Simulation summary

Calculations on NaMgScWN4 in Pc with r²SCAN yield a net magnetization of 0.00 μB per atom.

Calculations on BaZnI4 in P21/c with HSE yield a computed smallest direct band-gap energy Eg,dir of 4.02 eV.

With r²SCAN, we obtain for Y3SbO3 in Pnma a formation energy per atom of -3.12 eV atom⁻¹.

Calculations on the (011) surface of Bi3IrO7 in Cmcm with r²SCAN yield an E_vac − EF of 4.90 eV.

With r²SCAN, we obtain for Fe2Pd3 in Cmcm a volume of 14.2 A^3/atom.

With r²SCAN, we obtain for NaPbPd6O8 in Pm-3 a volume of 12.1 A^3/atom.

With r²SCAN, we obtain for the (0001) surface of Al6WO12 in R-3 an ionisation energy of 7.50 eV.

With r2SCAN+U, we obtain for ferberite (FeWO4) in P2/c a formation energy per atom of -2.04 eV atom⁻¹. In experiments on it, the formation enthalpy is -276 kcal/mol, or -1.99 eV/atom (298 K).

With r2SCAN+U, we obtain for Nd2Ti2O7 in P21 a D_calc of 6.03 g/cm³ and a formation energy with respect to competing phases of -31 meV per atom. In the lab, Nd2Ti2O7 (P21/m) shows a density of 5850 kg/m³.

With r2SCAN+rVV10, we obtain for HfZr2TiO8 in P21 a volume of 11.2 A^3/atom.

Calculations on Ho8Bi3O8Te in C2/m with r²SCAN yield a volume of 19.5 A^3/atom.

Calculations on Gd4Sc4W3MoO24 in P1 (gap: HSE06, wavelength: 193, period: 100, width: 30, height: 150) with Meep, on r2SCAN with the gap of HSE06 yield a 193 nm extinction ratio as a wire-grid polarizer of 39.9 dB and a transmission of the wire grid at 193 nm of 29 %.

Calculations on Cu2HfSe3 in C2/m (temperature: 300) with r2SCAN+rVV10 yield a r2SCAN BTE lattice thermal conductivity along c at 300 K of 1.24 W/m-K.

With r²SCAN, we obtain for PtSnO4 in P2/c an aa component of the lattice thermal conductivity tensor at 300 K (BTE with r2SCAN force constants) of 28.46 W/m-K, a lattice contribution to the thermal conductivity along b at 300 K (Boltzmann transport, r2SCAN meta-GGA) of 30.88 W/m-K, a r2SCAN BTE lattice thermal conductivity along c at 300 K of 43.65 W/m-K, a MFP below which phonons contribute 50% of κ_lat at 300 K (r²SCAN, BTE) of 132.7 nm, a directionally averaged lattice thermal conductivity κl at 300 K for a monoisotopic composition (Peierls–Boltzmann equation, r2SCAN) of 35.06 W/m-K and a four-phonon scattering rate of heat-carrying phonons normalized to their total rate at 300 K (Boltzmann equation, r2SCAN functional) of 2.5 %.

With r2SCAN, with HSE06's ε∞, we obtain for BaGd2O4 in Pnma a max. Gamma-point phonon frequency (incl. LO/TO splitting) of 571 cm-1.

With a learned potential, on a structure that the potential relaxed and DFT didn't, we obtain for MoCrP4 in Pmmn a MLIP-relaxed volume (no DFT relaxation) of 15.33 A^3/atom, a MLFF formation energy E_form of the MLFF-optimised structure without DFT re-optimisation of -0.372 eV atom⁻¹ and a MLIP energy above competing phases (MLIP-relaxed structure, no DFT relaxation) of 120 meV per atom.

Calculations on MgHg in Pm-3m (spin-orbit: if heavy) with the bands' velocities (r2SCAN, with PBEsol's spin-orbit correction) yield a plasma energy ħω_p calculated with r2SCAN, including any SOC shift of 8.93 eV.

With r²SCAN, we obtain for Li3CdZn2In3As3P3 in Pmm2 an effective hole mass mh* along the direction of smallest mass of 0.10 m0, a hole effective mass in the heaviest direction of 3.30 m0, a density of states effective mass of holes mdh of 0.54 m0, a VB1–VB2 splitting at the VBM of 0.16 eV, a smallest energy separation to the next band among states near the valence band maximum of 0.10 eV and an energy separation between the VBM and the opposite-spin valence band edge of 0.00 eV.

With r2SCAN+U, we obtain for Zn3MoO4 in P42/mmc a net magnetization of 0.00 μB per atom.

Calculations on Sn4AsP3 in P-3 with HSE yield a computed band gap of 0.00 eV.

With r²SCAN, we obtain for LaSn3NbW3O16 in P1 a computed EP at the smallest direct gap of 1.00 eV.

Calculations on Tl3HgO4 in Pm-3m with r²SCAN yield a formation energy per atom of -0.45 eV atom⁻¹.

Calculations on Al8Si in I4/mmm with r²SCAN yield an intermediate principal plasma energy normalized to the largest of 1, a planar-surface αs of 10 %, a visible light transmittance of a film 200 nm thick of 0.00 %, a negative of the ratio of the real to the imaginary part of the permittivity at 555 nm of 1.86, a power reflection coefficient at 555 nm of 88 % and a reflectance contrast between polarisations at 555 nm of 2 points.

Calculations on TlBaTiNbO6 in R3m with HSE yield a computed band gap of 2.48 eV.

Calculations on La2PbSe in P4/mmm with anisotropic Eliashberg theory in PBEsol, with spin-orbit coupling yield a superconducting critical temperature from the anisotropic Eliashberg equations with spin-orbit interaction of 0.0 K.

With r2SCAN+rVV10, we obtain for GeB4Se4 in I-4 a volume of 15.6 A^3/atom.

Calculations on the (01-12) surface of K4PtHf4O12 in P-3m1 with r²SCAN yield an ionisation energy of 4.47 eV.

Calculations on Ta3NbO6F6 in Pm with r²SCAN yield a computed band gap of 0.00 eV.

With r2SCAN+rVV10, we obtain for SrPbNdCoTi2O9 in P3c1 a rigidity modulus of 95 GPa and a modulus of elasticity of 247 GPa.

Calculations on alpha-GaO(OH) in Pnma with PBE0 yield a net magnetization of 0.00 μB per atom.

Calculations on Fe3Co2NiSi2 in P-4m2 (temperature: 600) with Boltzmann equation in r2SCAN (remark: without scattering by electrons or spins; metallic, and in good metals electrons carry most of the heat; the lattice part leaves out scattering by electrons, so may be too high) yield a direction-averaged lattice contribution to the thermal conductivity at 600 K from Boltzmann transport theory at the r2SCAN level of 5.47 W/m-K, a minimum over directions of the lattice thermal conductivity κl at 600 K from r2SCAN Boltzmann transport of 5.45 W/m-K and a ratio of maximum to minimum directional lattice thermal conductivity at 600 K from the Boltzmann transport equation with the r2SCAN functional of 1.01.

With r²SCAN, we obtain for Li8Mg4Hg3ZnP8 in P-4 a compression modulus of 59 GPa.